Computed values

Calculations on an O atom (bonded to 1 Ga and 2 Zn; to 2 Ga and 2 Zn without the defect; 2.67 Å from the defect) at an O vacancy holding two H (charge +2; as one H on metal and a hydroxyl; the missing O was bonded to 2 Ga and 2 Zn; nearest metals Ga at 1.8 Å, Zn at 2.2 Å, Ga at 2.3 Å, Zn at 2.5 Å and Ga at 3.2 Å) in amorphous gallium-zinc oxide (5:1 Ga:Zn) with HSE06 on r2SCAN geometries (remark: such values missed their lab check; a learned potential made the glass) yield a quadrupole coupling C_Q of ¹⁷O of -4.50 MHz. Calculations on an O atom (bonded to 2 In and 1 Ga; 2.63 Å from the defect) at an O vacancy holding one H (charge +1; as H on metal; the missing O was bonded to 3 In and 1 Zn; nearest metals In at 1.9 Å, In at 2.2 Å, In at 2.3 Å, Ga at 3.5 Å and Zn at 3.5 Å) in amorphous 2:1:1 indium-gallium-zinc oxide with DFT (r2SCAN) (remark: such values missed their lab check; a learned potential made the glass; includes a lasting rearrangement of the glass) yield a quadrupole coupling C_Q of ¹⁷O of 5.11 MHz and a field-gradient asymmetry η of 0.42. Calculations on an O atom (bonded to 1 In and 2 Ga; 3.22 Å from the defect) at interstitial H (charge +1; as a hydroxyl; nearest metals Zn at 2.4 Å, In at 2.5 Å, Zn at 2.6 Å, Ga at 3.3 Å and Ga at 3.7 Å) in low-density a-InGaZnO4 (ρ = 4.75 g/cm³) with DFT (r2SCAN) (remark: such values missed their lab check; a learned potential made the glass) yield a quadrupole coupling C_Q of ¹⁷O of -4.87 MHz and a field-gradient asymmetry η of 0.76. With HSE06 on r2SCAN geometries, we obtain for an O atom (bonded to 3 In and 1 Zn at 2.08 to 2.22 Å) in amorphous 4:1:1 indium-gallium-zinc oxide (defect-free quenched configuration #3) (remark: such values missed their lab check; a learned potential made the glass) a quadrupole coupling C_Q of ¹⁷O of -2.73 MHz. Calculations on an O atom (bonded to 3 Ga; 2.69 Å from the defect) at an O vacancy holding one H (charge +1; as H on metal; the missing O was bonded to 2 In and 1 Ga; nearest metals Ga at 1.9 Å, In at 2.2 Å, In at 2.4 Å, Ga at 3.0 Å and Ga at 3.4 Å) in amorphous indium-gallium oxide (1:2 In:Ga) with DFT (r2SCAN) (remark: such values missed their lab check; a learned potential made the glass) yield a quadrupole coupling C_Q of ¹⁷O of 6.34 MHz and a field-gradient asymmetry η of 0.15. With LAK on r2SCAN geometries, we obtain for an O atom (bonded to 2 In and 1 Ga; 3.86 Å from the defect) at interstitial H (charge +1; as a hydroxyl; nearest metals Zn at 2.5 Å, In at 2.5 Å, Zn at 2.7 Å, In at 2.8 Å and Ga at 3.5 Å) in amorphous 3:1:2 indium-gallium-zinc oxide (remark: such values missed their lab check; a learned potential made the glass; includes a lasting rearrangement of the glass) a quadrupole coupling C_Q of ¹⁷O of 4.30 MHz. Calculations on an O atom (bonded to 1 In, 1 Ga and 1 Zn; 2.98 Å from the defect) at an O vacancy holding one H (charge +1; as H on metal; the missing O was bonded to 3 Ga; nearest metals Ga at 1.7 Å, Ga at 1.9 Å, Ga at 2.0 Å, Zn at 3.5 Å and Zn at 3.5 Å) in amorphous 1:3:2 indium-gallium-zinc oxide with DFT (r2SCAN) (remark: such values missed their lab check; a learned potential made the glass) yield a quadrupole coupling C_Q of ¹⁷O of 4.88 MHz and a field-gradient asymmetry η of 0.29. With HSE06 on r2SCAN geometries, we obtain for an O atom (bonded to 3 Ga; 2.70 Å from the defect) at an O vacancy holding two H (charge 0; as two H on metals; the missing O was bonded to 4 Ga; nearest metals Ga at 1.8 Å, Ga at 2.1 Å, Ga at 2.2 Å, Ga at 2.3 Å and Ga at 3.2 Å) in Ga2O3 with an amorphous structure (remark: such values missed their lab check; a learned potential made the glass) a quadrupole coupling C_Q of ¹⁷O of 6.22 MHz. Calculations on an O atom (bonded to 3 In and 1 Zn; to 3 In without the defect; 3.87 Å from the defect) at interstitial H (charge +1; as a hydroxyl; nearest metals Zn at 2.4 Å, In at 2.6 Å, Ga at 2.6 Å, In at 2.8 Å and In at 3.1 Å) in amorphous 5:1:3 indium-gallium-zinc oxide with DFT (r2SCAN) (remark: such values missed their lab check; a learned potential made the glass; the sign means little, as η is near 1) yield a quadrupole coupling C_Q of ¹⁷O of -2.61 MHz and a field-gradient asymmetry η of 0.93. With LAK on r2SCAN geometries, we obtain for an O atom (bonded to 3 In and 1 Ga; 2.15 Å from the defect) at an O vacancy (charge 0; the missing O was bonded to 1 In and 2 Ga; nearest metals In at 1.7 Å, Ga at 1.8 Å, Ga at 2.5 Å, Ga at 3.3 Å and In at 3.4 Å) in amorphous indium-gallium oxide (2:1 In:Ga) (remark: such values missed their lab check; a learned potential made the glass; includes a lasting rearrangement of the glass; the sign means little, as η is near 1) a quadrupole coupling C_Q of ¹⁷O of -2.63 MHz. With DFT (r2SCAN), we obtain for an O atom (bonded to 2 Ga and 1 Zn; to 2 Ga and 2 Zn without the defect; 2.84 Å from the defect) at an O vacancy holding one H (charge -1; as H on metal; the missing O was bonded to 2 Ga and 1 Zn; nearest metals Ga at 1.3 Å, Ga at 2.0 Å, Zn at 2.1 Å, Ga at 3.1 Å and Ga at 3.3 Å) in amorphous gallium-zinc oxide (2:1 Ga:Zn) (remark: such values missed their lab check; a learned potential made the glass; metals trap two of the electrons, and in HSE06 such forms are almost never as stable as charge +1) a quadrupole coupling C_Q of ¹⁷O of 5.02 MHz and a field-gradient asymmetry η of 0.58. Calculations on an O atom (bonded to 2 Ga and 1 Zn; 3.23 Å from the defect) at an O vacancy (charge 0; the missing O was bonded to 1 Ga and 3 Zn; nearest metals Zn at 1.5 Å, Ga at 1.7 Å, Zn at 1.8 Å, Zn at 2.5 Å and Ga at 3.3 Å) in amorphous gallium-zinc oxide (1:1 Ga:Zn) with HSE06 on r2SCAN geometries (remark: such values missed their lab check; a learned potential made the glass) yield a quadrupole coupling C_Q of ¹⁷O of 5.41 MHz. With HSE06 on r2SCAN geometries, we obtain for an O atom (bonded to 1 In and 2 Ga; 2.42 Å from the defect) at an O vacancy holding one H (charge -1; as H on metal; the missing O was bonded to 3 In and 1 Ga; nearest metals Ga at 1.7 Å, In at 2.4 Å, In at 2.6 Å, In at 2.9 Å and In at 3.4 Å) in amorphous 3:1:1 indium-gallium-zinc oxide (remark: such values missed their lab check; a learned potential made the glass; it may ionize in a larger cell; metals trap two of the electrons, and in HSE06 such forms are almost never as stable as charge +1; includes a lasting rearrangement of the glass) a quadrupole coupling C_Q of ¹⁷O of 5.12 MHz. Calculations on an O atom (bonded to 2 In and 1 Ga; 3.00 Å from the defect) at an O vacancy holding one H (charge -1; as H on metal; the missing O was bonded to 4 In; nearest metals Ga at 1.6 Å, In at 2.2 Å, In at 2.3 Å, In at 2.6 Å and In at 3.7 Å) in amorphous indium-gallium oxide (3:1 In:Ga) with HSE06 on r2SCAN geometries (remark: such values missed their lab check; a learned potential made the glass; it may ionize in a larger cell; metals trap two of the electrons, and in HSE06 such forms are almost never as stable as charge +1) yield a quadrupole coupling C_Q of ¹⁷O of 4.11 MHz. Calculations on an O atom (bonded to 3 In and 1 Zn at 1.98 to 2.12 Å) in amorphous In-Zn oxide (In:Zn = 2:1) (defect-free, quenched sample 1) with DFT (r2SCAN) (remark: such values missed their lab check; a learned potential made the glass) yield a quadrupole coupling C_Q of ¹⁷O of -1.54 MHz and a field-gradient asymmetry η of 0.07. With DFT (r2SCAN), we obtain for an O atom (bonded to 3 Ga at 1.89 to 1.94 Å) in amorphous indium-gallium oxide (1:1 In:Ga) (defect-free quenched configuration #1) (remark: such values missed their lab check; a learned potential made the glass) a quadrupole coupling C_Q of ¹⁷O of 6.69 MHz and a field-gradient asymmetry η of 0.30.